Computed values

formula	symmetry	system	functional	remark	result
FeGe₂Sc₅	I4/mcm	-	DFT-PBEsol	the magnetic order is undecided	magnetic moment per atom 0.01 Bohr magnetons per atom
GdFe(NH2)6	R-3	-	r²SCAN+rVV10	-	magnetic moment per atom 0.60 Bohr magnetons per atom
Co₂GaNaSe₄	I4̄2m	-	DFT-r2SCAN	-	ΔEf -0.61 eV atom⁻¹
MoCl₃ (molybdenum trichloride)	R32	-	r²SCAN+U+rVV10	-	magnetic moment per atom 0.00 Bohr magnetons per atom
Al₄NpPt₁₅	P4/mmm	-	DFT-r2SCAN	-	spontaneous volume magnetostriction ωs relative to the non-magnetic state 0.52 %; magnetic deformation proxy 0.24 %
ClORh	Pmmn	orbitals: Cl O Rh	r²SCAN+rVV10	-	Rh d-orbital contribution to the VBM of an isolated layer 55 %; Cl s contribution to the monolayer conduction band minimum 0.0 %; Cl p contribution to the monolayer conduction band minimum 15 %; O s contribution to the monolayer conduction band minimum 10 %; O p contribution to the monolayer conduction band minimum 1 %; Rh s contribution to the monolayer conduction band minimum 0.0 %
Hf2Ta3C3N2	I4/mmm	-	DFT-r2SCAN	-	ΔEf -1.16 eV atom⁻¹
P₄Ru₆Zr	P6̄m2	-	DFT-r2SCAN	-	ΔEf -0.78 eV atom⁻¹